DFT results

ωB97X-D3(BJ) predicts that the transition state of the gas-phase ligand exchange Ir(CH2CHCHCH2)Cp + AlH3 → IrH(CH2CHCHCH2) + AlH2Cp (S = 0 pathway, step 1 of 2) has a Al-C distance (bond that the reaction forms) of 2.40 Å and a Al-C Mayer bond order (bond that the reaction forms) of 0.39.

harmonic transition-state theory on optB88-vdW//rev-vdW-DF2 predicts that the elementary step Si₂H₆_ad → 2 SiH₃_ad on Mo(110) with a Br precoverage of 3.6 × 10¹⁴ atoms/cm² (surface cell area 1.12 nm²) (remark: the same calculation in rev-vdW-DF2 missed its lab check on clean surfaces' barriers; an adsorbed state may be short-lived; only an estimate, as no saddle converged; further bonds break past the saddle) has a log10 of the backward rate constant in s⁻¹ (300 °C, per site at unit coverages) of -4.8.

HSE06 on r2SCAN geometries predicts that an O atom (bonded to 4 In; to 3 In without the defect; 3.85 Å from the defect) at interstitial H (charge +1; as a hydroxyl; nearest metals In at 2.5 Å, In at 2.7 Å, Zn at 2.7 Å, In at 2.9 Å and In at 3.1 Å) in amorphous 10:1:1 indium-gallium-zinc oxide (remark: such values missed their lab check; a learned potential made the glass) has a quadrupole coupling C_Q of ¹⁷O of 4.83 MHz.

PBE0-D3(BJ)/SMD//B3LYP-D4 gives the aqueous cleavage of the B-O bond of B(OH)2-OSi(OH)3 (a cluster model of borosilicate glass) by HCl (3 further explicit waters, etchant at 1 mol/L, its parts already together, associative path) (remark: this method missed its lab check; the change with temperature is unreliable) a log10 of the Eyring rate per bond in s⁻¹ (80 °C, 1 mol/L of preassociated etchant) of -2.7.

DFT (r2SCAN) predicts that an O atom (bonded to 3 Ga; 3.08 Å from the defect) at interstitial H (charge +1; as a hydroxyl; nearest metals Ga at 2.5 Å, Ga at 2.6 Å, In at 2.7 Å, Ga at 2.7 Å and In at 2.9 Å) in amorphous ternary oxide containing indium and gallium in a mole ratio of 1 to 2 (remark: not checked against measurements; a learned potential made the glass; includes a lasting rearrangement of the glass; without the cell's charged background, about 0.2 eV higher per unit of positive charge; with the core hole its sign may differ) has an initial-state O 1s binding-energy shift (relative to its element's mean in the defect-free film) of 0.44 eV and an initial-state O 1s binding-energy shift (relative to the same atom without the defect) of 0.46 eV.

rev-vdW-DF2 gives CH3C(CH2)CH3 adsorbed on Al-terminated γ-TiAl(110) (remark: this method missed its lab check on binding energies) a harmonic free energy of adsorption at 10 Pa (200 °C) of 0.64 eV, a harmonic free energy of adsorption at 10 Pa (300 °C) of 0.87 eV and a harmonic free energy of adsorption at 10 Pa (400 °C) of 1.10 eV.

r2SCAN on HSE06 geometries predicts that interstitial O in alpha-Al₂O₃ (charge +1, spin 1/2, about C1 symmetry, nucleus: O with 1 O at 1.33 Å and 1 Al at 1.76 Å, part of the defect and with the most spin) (remark: in a test radical the isotropic part was over 25% off the all-electron value) has an isotropic ¹⁷O hyperfine coupling a of -65.9 MHz and an axial ¹⁷O hyperfine coupling b (A∥ = a + 2b) of -95.0 MHz.

r2SCAN+rVV10 with HSE06 band edges predicts that P replacing Se in cristobalite-like GeSe₂ [I4̄2d] (remark: this method missed its lab check on levels) has a zero phonon line (electron capture at charge 0) of 1.26 eV, a relaxation energy (electron capture at charge 0) of 0.30 eV, a mean phonon energy (electron capture at charge 0) of 28 meV, a lower bound on the Huang Rhys factor (electron capture at charge 0) of 10.5, a classical barrier to nonradiative capture (electron capture at charge 0) of 0.78 eV and an emission width at 300 K (electron capture at charge 0) of 0.31 eV.

rev-vdW-DF2 gives *CH₂CHNH₂ → *CHCHNH₂ + *H on NiSi₂(111) (Si-terminated) (remark: this method missed its lab check) an activation barrier from the adsorbed reactant of 1.25 eV and an energy of the transition state relative to the gas-phase reactant of 0.17 eV.

hybrid DFT (HSE06) predicts that interstitial H in amorphous InGaZnO₄ (cooling rate of 3 × 10¹² K/s) (E_F at the CBM, referenced to ½H₂) (remark: a learned potential made the glass; the activation energy is too high, to judge by measurements) has a standard deviation over samples of the lowest formation energy plus long-range migration barrier (charge +1) of 0.07 eV.

ωB97M-V/SMD//B3LYP-D4 with 12 explicit outer waters gives [Fe(C₄H₅NO₂)(OH)(H₂O)₄]2+ in water (octahedral, sextet, ligand bound by 1 carbonyl O, protonated at amide N; ligand, in any protonation state: succinimidate) a total intrinsic atomic orbital charge on the outer waters of 0.58 e.

r2SCAN on r2SCAN+rVV10 geometries gives an F atom (bonded to Si of the surface) of reacted hexafluorobutadiene (split into C4F5 (on Si) and F (on Si)) on Si(100)-(2×1), with one OH and one H on each dimer, and every OH on the same side of the row (coverage 0.85 per nm²) (remark: other products may be lower) a Bader charge of F (ground state) of -0.87 e, a Bader charge of F (with the core hole, counting its charge) of -0.07 e and an adsorbate's gain of Bader electrons with the core hole (which overstates the charge transfer) of 0.17.

optB88-vdW//rev-vdW-DF2 predicts that the elementary step *SiIN(C(CH₃)(NCH(CH₃)₂))(CH(CH₃)₂) → *SiN(C(CH₃)(NCH(CH₃)₂))(CH(CH₃)₂) + *I on the Ni/Si termination of NiSi(111) (remark: the same calculation in rev-vdW-DF2 missed its lab check; the surface itself rearranges; the saddle has no imaginary mode on a rigid slab) has an activation barrier from the adsorbed reactant of 0.10 eV.

a collision-limit estimate on ωB97M(2)//PBE0-D3(BJ) predicts that the gas-phase reaction V(NtBu)(NMe2)3 → V(NtBu)(NMe2)2 + NMe2 (remark: not checked against measurements; far from the other functionals) has a log10 of an upper bound on the high-pressure rate constant in s⁻¹ (200 °C) of -14.9, a log10 of an upper bound on the high-pressure rate constant in s⁻¹ (300 °C) of -8.7 and a log10 of an upper bound on the high-pressure rate constant in s⁻¹ (400 °C) of -4.4.

B2GP-PLYP-D3(BJ)//ωB97X-D3(BJ) gives gaseous SiH2(tBu) (name: (tert-butyl)dihydridosilicon) (remark: not checked against measurements) a vertical ionization energy of 7.83 eV, an adiabatic ionization energy of 6.86 eV, a vertical electron affinity of 0.64 eV and an anion vertical detachment energy of 1.70 eV.

rev-vdW-DF2 predicts that SiF₂I₂(ads) → SiF₂I(ads) + I(ads) on Si-terminated C54-phase TiSi₂(111) has a Si-I distance in the transition state (breaking bond) of 2.61 Å, a magnitude of the transition state's imaginary frequency (rigid slab) of 62 cm-1, a net Bader charge on the adsorbate in the transition state of -0.19 e and a zero-point correction to the forward barrier of -0.02 eV.

r2SCAN+rVV10 gives Sc-doped, O-deficient tetragonal ZrO₂ (P42/nmc) with Sc on 6.25% of cation sites and compensating vacancies on 1.56% of O sites (ε_xx = ε_yy = -3% referred to the polar phase's (001) plane, this phase's own lowest-energy orientation, one SQS realization, Zr₃₀Sc₂O₆₃) (remark: not checked against measurements) a shortest edge of the pseudocubic cell of 4.908 Å, a middle edge of the pseudocubic cell of 5.102 Å and a longest edge of the pseudocubic cell of 5.219 Å.

RPBE on rescaled r2SCAN geometries gives an excess chlorine atom in a-TaN (no ZPVE, mean of per-cell values) (remark: not checked against measurements; an unconverged hop may be higher; the glass itself settled at a saddle, which makes this unsure; leaves out a cell with no converged saddle; for H in metallic glasses such barriers are mostly above the measured ones; a learned potential made the glass) an activation energy of permeation (per atom, from Cl2 gas) of 4.14 eV.

RPBE gives diffusion of the Al self-interstitial along the coincidence interface of NiAl(110) with Ru(0001) (8:15 lattice match, 30° rotation, strains of -0.2% and -2.2% in Ru) (remark: the same calculation in r2SCAN missed its lab check; an idealized interface; the defect's lowest form includes an antisite, and might come apart) a segregation energy from the same defect in bulk NiAl (negative if bound) of -2.86 eV.

r2SCAN-D4/SMD//B3LYP-D4 predicts that aqueous Ge-H bond hydrolysis in GeH(GeH₃)₂-H (a Ge model cluster) (neat H₂O, direct path not via an adduct, 6 added explicit H₂O) (remark: this method missed its lab check; the change with temperature is unreliable; ωB97M-V's barriers for Ge and SiGe are far above those from measured etch rates) has a log10 of the Eyring rate per bond in s⁻¹ (80 °C, in pure water) of -14.6 and a log10 of the Eyring rate per bond in s⁻¹ (160 °C, in pure water) of -11.1.

LAK on r2SCAN geometries predicts that InP (F-43m) with Sn replacing 1.56% of the In atoms (3.1×10²⁰ cm⁻³) (regular array of uncharged dopant atoms, r2SCAN+rVV10-optimized cell of the undoped host, spin-orbit effects omitted) (remark: not checked against measurements) has a shift of the valence band edge on doping (aligned at the host's cores) of -0.018 eV, a spectral weight kept by the valence band edge of 99 %, a share of the valence band edge on Sn of 0.2 %, a shift of the conduction band edge on doping (aligned at the host's cores) of -0.077 eV, a spectral weight kept by the conduction band edge of 91 % and a share of the conduction band edge on Sn of 4.2 %.

B2GP-PLYP-D3(BJ)//ωB97X-D3(BJ) gives the gas-phase dissociative electron attachment e⁻ + Sn(CH2Ph)Cl3 → Sn(CH2Ph)Cl2 + Cl⁻ (remark: not checked against measurements) a thermochemical threshold energy at 0 K of 0.11 eV.

DFT (r2SCAN) predicts that Si substituting for Ru at the coincidence interface of RuAl(110) with Ti-terminated TiN(111) (one solute atom per 1.64 nm², matched at 13:21 surface cells, rotated by 11.3°, TiN strained by 1.7% and -1.2%) (remark: this method missed its lab check; an idealized interface, with no sites tried inside the TiN; the conductor would break within itself first) has a Rice-Wang change in the work of separation per solute atom (negative if embrittling) (solute on the TiN fracture surface) of 0.03 eV and a change in the work of separation per area (solute on the TiN fracture surface) of 0.00 J/m².

r2SCAN+rVV10 predicts that Hf(NMe2)4 adsorbed on bare θ-TaN(0001), ending in Ta (coverage 1.12 per nm², intact) (remark: the surface is metastable, as it has a lower form; at best metastable, as a reacted form is lower in r2SCAN+rVV10) has a deformation energy of the surface of 0.28 eV, a deformation energy of the adsorbate of 1.49 eV, an interaction energy of the deformed adsorbate and surface of -5.74 eV and a nonlocal dispersion term of the adsorption energy of -1.42 eV.

r2SCAN+rVV10 gives Ti-alloyed polar Pca2₁ ZrO₂ with Ti on 6.25% of cation sites (one Zr₃₀Ti₂O₆₄ quasi-random supercell as a single-domain (001) film, equibiaxial strain of +1%, Voigt axes set with 1 on the long axis and 3 on the polarization vector counted from the fluorite structure) a clamped-ion piezoelectric constant e33 of 0.64 C/m², an internal-strain part of the piezoelectric constant e33 of -2.88 C/m² and a clamped-ion elastic constant C33 of 420 GPa.

ωB97M(2) with measured sublimation enthalpies predicts that the reaction Ru(CH2CHCHCH2)(PhEt)(g) + 5 H2(g) → Ru(s) + PhEt(g) + 4 CH4(g) (PhEt: ethylbenzene) (remark: the same calculation in ωB97M-V missed its lab check) has a reaction enthalpy at 298 K of -4.64 eV.

TASK predicts that near-interface Fe_Ga in an a-Al₂O₃/a-InGaZnO₄ stack (at a depth of 2.3 Å in amorphous InGaZnO₄ from interface 1) (remark: one site in one model; the glass itself may hold the carrier; the same calculation in HSE06 missed its lab check) has a transition level above valence band of amorphous InGaZnO4 (+1/0) of 0.51 eV.

r2SCAN+rVV10 gives the reaction Si-H + H2 → Si-H + H2 of one molecule with one Si-H bond in hydrogenated amorphous silicon, with 10% H (modelled as H12Si108) (at one 1.49 Å bond picked as typical, with the attacked Si bonded to 1 H and 3 Si, and the leaving H to 1 Si, before the molecule comes) (remark: a learned potential made the glass) a Bader charge of the attacked Si of 0.79 e and a Bader charge of the leaving H of -0.62 e.

DFT (PBEsol) predicts that manganese replacing niobium at the pure screw (1/2)⟨111⟩ dislocation in Nb [Im3̄m] (1/2⟨111⟩ dislocation, line along ⟨111⟩, one defect every 8.5 Å along the dislocation) has a distance from Mn to its nearest atom (at the core) of 2.63 Å, a Löwdin charge of Mn (at the core) of 0.33 e, a distance of its best site from the core's centre of 8.9 Å and an excess Voronoi volume of its best site in the clean core of -0.6 %.

r2SCAN-D4//ωB97X-D3(BJ) predicts that the gas-phase dissociation AcOMe → CH3CO + OCH3 (parent molecule: methyl acetate) (remark: not checked against measurements) has a bond dissociation energy at 0 K of 4.02 eV.

hybrid DFT (HSE06) predicts that an O vacancy near the interface of SiO₂ on Si₀.₅Ge₀.₅(001) at the in-plane lattice constant of Si (site in the amorphous SiO₂ film, 2.7 Å off interface 1, CN = 2 (Si)) (remark: one site in one model; one charge is only metastable; this method missed its lab check; includes rebonding) has a mass-weighted displacement ΔQ between the charge states (+1/0) of 12.2 amu^½ Å.

DFT (r2SCAN) gives Zn replacing Al at the (101)[010] STGB in θ-CuAl₂ (substitutional at the most compressed Al site, one solute per 0.92 nm²) (remark: not checked against measurements; a lower structure of the clean boundary exists) a segregation energy from a substitutional site in bulk CuAl2 (negative if bound) of -0.22 eV.